Computed values

1. BeGa2SiN4 (No. 121): HSE06 computed smallest valence-to-conduction band separation at the same k-point 4.86 eV, computed SOC-corrected band gap 4.68 eV
2. NbAsTe (No. 71), point defect H_i: r2SCAN binding energy of an extra hydrogen atom to the host lattice -1.05 eV, effective volume of one added hydrogen atom 11.1 Å³, change in total magnetization of the cell upon insertion of one H atom 0.00 μ_B
3. (101) Pt2SeS surface (No. 115): r2SCAN+rVV10 E_surf 1.02 J/m2
4. TaWS4 (No. 59): r2SCAN+rVV10 mean atomic volume 18.7 Å3/atom
5. BaYCuS3 (Cmcm), gap: HSE06, wavelength: 589, thickness: 500: r2SCAN with independent particles and HSE06's gap, at long wavelengths n(0) (IPA) 2.40, independent-particle birefringence Δn in the long-wavelength limit 0.074
6. Rh13Cu3 (No. 38): r2SCAN magnetization M 0.00 μ_B/atom
7. MnFeAl4 (No. 123): r2SCAN shear modulus 91 GPa, Young's modulus of elasticity 215 GPa
8. LaMn3Fe4O12 (No. 204): r2SCAN+U crystallographic density D_x 5.67 g/cm3, energy above the convex hull of competing phases 8 meV atom⁻¹
9. pyrophanite (MnTiO3) (No. 148), (11-20) surface, on: cation: r2SCAN+U cation-site CO adsorption energy -0.46 eV
10. Sc3Se (No. 62): r2SCAN (remark: the magnetic order is undecided) maximum on-site magnetic moment 0.10 μ_B, magnetic polarization J 0.00 T, magnitude of the spin polarisation of the Fermi-level density of states 0.00 %, energy advantage of parallel spin alignment over the best alternative arrangement -3 meV per magnetic atom
11. karrooite (MgTi2O5) (Cmcm): HSE06 with spin-orbit coupling where it matters, at 300 K conduction-band DOS effective mass from HSE06 3.73 m_0
12. (110) LiFe6Ga6 surface (No. 71): r2SCAN E_surf 1.75 J/m2
13. B-Ta2O5: r2SCAN+rVV10 ΔH_f -3.13 eV/atom; vs experiment: Ta2O5 (phase not stated): formation enthalpy -489 kcal/mol (298 K)
14. (131) Ti5Os surface (No. 65): r2SCAN E_surf 2.21 J/m2
15. Cu12VAs3S16 (No. 161): r2SCAN E_b (hydrogenic donor) 31.4 meV, orbit radius of a donor electron in the hydrogenic model 17.7 angstrom, static relative permittivity ε_r screening a point charge 12.9
16. (0001) Hf2CS MAX phase surface (No. 194): r2SCAN (remark: on (0001), O next to Hf, H to Hf and S) energy barrier for H2O dissociation from the molecularly adsorbed state (r²SCAN) 0.55 eV, r²SCAN transition state energy for dissociative chemisorption of H2O -0.939 eV